Calculations on the (11-20) surface plane of YTlSeTe (P-6m2, no. 187) (slab thickness = 6.3 Å) with HSEsol yield an electron affinity of 2.78 eV. With r²SCAN, we obtain for a sheet of RhSbSe4 (C2/m, no. 12) (4-layer) an ionization potential of 5.65 eV. With r²SCAN, we obtain for the neutral boron vacancy (VB) (site 4 of 4) in GaB2P3 (Cm, no. 8) (24-atom simulation cell, with respect to the elemental phases) (remark: doubtful: the cell, or its vacuum, may be too small for this result) a formation energy of 2.36 eV. With r²SCAN, we obtain for SrNi2F6 (C2/m, no. 12) a volume per atom of 13.8 Å^3/atom. With r²SCAN, we obtain for Au2SeCl2 (P-1, no. 2) (remark: doubtful: the gap is so narrow that the bands may be inverted) a directional harmonic mean hole mass ⟨1/mh*⟩⁻¹ of 0.596 mₑ. With HSE03+SOC, we obtain for the (010) surface of Ag3SeF2 (Immm) (10.3 Å film) a vacuum work function of 5.48 eV. With HSE, we obtain for ScTlGeCl6 (P312, no. 149) a volume per atom of 31.2 Å^3/atom. Calculations on niobium disilicide (P3_112, no. 151) with r²SCAN yield a DOS within ~0.4 eV of EF of 0.302 states/eV per atom. With HISS+SOC, we obtain for the (100) surface plane of BaSrSi (Pnma, no. 62) (slab thickness = 12.6 Å) (remark: doubtful: it includes the strain energy of another functional's geometry) a γ_surf of 0.52 J m⁻². Calculations on InGaAl2B2Sb6 (P1, no. 1) with HSEsol yield a theoretical band gap Eg of 0.45 eV. With MACE-MPA-0 (machine-learned potential), we obtain for a neutral Zr vacancy (site 2 of 3) in Zr6NbC7 (R-3m) (42-atom cell, from the pure elements) (remark: doubtful: the cell's symmetry or starting geometry may have kept it from a lower structure) a formation energy of 7.26 eV. With r²SCAN, we obtain for a (100) film of Pt2Pd3Zn2 (around 13 Å in thickness, indices relative to the ordered structure's axes, outermost Pd exchanged for Ni) (remark: doubtful) a vacuum work function of 4.62 eV. Calculations on neutral interstitial hydrogen (H_i) in β-CaB2H8 (P4_2/m, no. 84) (44-atom simulation cell, with respect to the elemental phases) with WC (remark: doubtful: it includes the strain energy of another functional's geometry) yield a formation energy of 2.35 eV. With GGA-PBEsol, we obtain for the (11-20) surface plane of CoAuAgSn2 (P3m1, no. 156) (slab thickness = 8.7 Å) a net magnetization of 0.01 Bohr magnetons per atom. With HISS, we obtain for a (110) film of MgIr8 (approximately 12 Å thick, {100} in cubic notation) a DOS within ~0.2 eV of EF of 0.733 states/eV per atom. With PET-MAD-S 1.6 (machine-learned potential), we obtain for the neutral ruthenium vacancy (VRu) in ScNbRuRh (F-43m, no. 216) (32-atom simulation cell, with respect to the elemental phases) a formation energy of 2.02 eV. Calculations on the (10-10) surface plane of Zn3Se2Te (P6_3mc, no. 186) (slab thickness = 10.6 Å) with HSE yield a theoretical minimum direct band gap of 2.198 eV. With SG4, we obtain for the (10-10) surface of TaRu5 (P-62m) (16.4 Å film) a DOS within ~0.2 eV of EF of 1.071 states/eV per atom. With GGA-PBEsol, we obtain for Sc6ZnCd4Si (Amm2) a volume per atom of 19.9 Å^3/atom. With RS-DDH, we obtain for a neutral Br vacancy in Sr2SbBr (R-3m) (28-atom cell) a theoretical HOMO-LUMO energy gap ΔEHL of 0.832 eV and a maximum local spin moment of 0.012 μ_B. Calculations on the (001) surface plane of RuRh2 (I4/mmm, no. 139) (slab thickness = 11.3 Å) with LDA yield a vacuum work function of 5.18 eV. With MACE-MPA-0 (machine-learned potential), we obtain for the (100) surface plane of SrRhPdP2 (I-4m2, no. 119) (slab thickness = 6.2 Å) a γ_surf of 0.82 J m⁻². With HSE, we obtain for substitutional sulfur on the carbon site (SC) in Sc3C2 (P-3m1, no. 164) (1 out of 14) a DOS within ~0.4 eV of EF of 0.278 states/eV per atom. With GGA-PBEsol, we obtain for the neutral sulfur vacancy (VS) (site 1 of 6) in Hg4S3Se (P3m1, no. 156) (48-atom simulation cell, with respect to the elemental phases) a formation energy of 1.38 eV.